Computed values

Within r2SCAN+rVV10, the reaction Ru(tmm)(CO)3 → Ru(tmm)(CO)2* + CO (Ru(tmm)(CO)3 = tricarbonyl(trimethylenemethane)ruthenium) on amorphous Ta₂O₅ with 4.7 OH per 100 Å² of surface (cell footprint 1.27 nm²) (remark: one patch of a glass that a learned potential made; the slab has a lower form) is found to have a length of the new Ru-O bond in the product of 2.22 Å.

Within r2SCAN+rVV10, the reaction O-H* + RuCp2 → O-Ru(C5H5)* + CpH (RuCp2 = bis(cyclopentadienyl)ruthenium) on OH/NH-covered β-Si₃N₄(0001), with 6.0 OH nm⁻² and 6.0 NH nm⁻² (cell footprint 1.50 nm²) (remark: the slab has a lower form) is found to have a length of the new Ru-O bond in the product of 1.91 Å.